Q: What does GGA-PBEsol give for Ti2Cu2C [R-3m]?
A: The elastic stiffness constant C33 is 205.9 GPa, the elastic stiffness constant C44 is 60.18 GPa, the direction-averaged ω_p is 2.576 eV, the ω_p (basal plane) is 2.486 eV, the c-axis unscreened plasma energy is 2.749 eV and the orientationally averaged ρλ figure of merit is 21.56 10⁻¹⁶ Ω m².

Q: What does GGA-PBEsol give for KLu2NbO6 [R3]?
A: The formation energy is -3.02 eV atom⁻¹.

Task: estimate the r²SCAN result for ordered Ge0.2Si0.8C [R3m] (remark: doubtful).
Answer: κ_ph ∥ c at 300 K 112.8 W/m·K

Q: What does r2SCAN+D3(BJ)-ATM give for AuPO4 (gold(III) phosphate) [C2/c]?
A: The low-frequency dielectric constant is 5.8.

Q: What does DFT-LDA give for ordered Sc0.5In0.5N [R3m] (-1% (0001) biaxial strain)?
A: The cell volume per atom is 14.4 A^3/atom.

Q: What does PBEsol+D3(BJ) give for Cd2HgSeTe2 [Imm2]?
A: The cell volume per atom is 31.5 A^3/atom.

Task: estimate the HISS result for Mg2AgGaSe4 [I-42m] (+2.25% shear strain between [100] and [001]).
Answer: calculated band gap E_g 2.90 eV

Task: estimate the GGA-PBEsol result for BeS2Zn [P-4m2].
Answer: Debye temperature from elastic constants 476.5 K

Q: What does r²SCAN give for MoNi3 [R-3m]?
A: The mean density of states in a window of roughly ±0.2 eV centred on E_F is 1.248 states/eV per atom, the mean magnitude of the group velocity on the Fermi surface is 3.178 10⁵ m/s, the spin polarisation of the electronic states near the Fermi level is -53.81 % and the highest spin moment of any atom is 0.732 μ_B.

Q: What does r²SCAN give for Zn2GeO4 (zinc orthogermanate) [I-42m]?
A: The formation energy is -1.72 eV atom⁻¹.

Task: estimate the r2SCAN+rVV10 result for Cl6LiTc [C2/m].
Answer: cell volume per atom 21.9 A^3/atom

Q: What does r²SCAN give for LuP2Ti2Zr [I4mm] (+1.5% biaxial strain parallel to (001), zero out-of-plane strain)?
A: The mean density of states in a window of roughly ±0.2 eV centred on E_F is 0.710 states/eV per atom, the E(ε) − E(0) is 7.650 meV per atom and the half-trace of the in-plane stress tensor (compression negative) is 4.557 GPa.

Q: What does r²SCAN give for CuKMgS2 [P2/c]?
A: The shortest Mg–neighbor distance in the first coordination shell is 2.478 Å and the longest Mg–X distance (X = first-shell neighbor) is 2.486 Å.

Task: estimate the GGA-PBEsol result for In3Rh2 [P-3m1].
Answer: bulk modulus B 132 GPa

Q: What does GGA-PBEsol give for Cd2Rb2SSe2 [C2/m]?
A: The Debye temperature from elastic constants is 156.1 K.

Q: What does r2SCAN+SOC give for CsIn2 [Imma]?
A: The mean density of states in a window of roughly ±0.2 eV centred on E_F is 0.757 states/eV per atom.